Simulation summary

PBE gives NbSiC₂ (P6₃mc) an average DOS within approximately ±0.2 eV of the Fermi level of 0.410 states/eV per atom. r2SCAN predicts that SrCu₄As₂ (R3̄m) has an average DOS within approximately ±0.2 eV of the Fermi level of 0.187 states/eV per atom.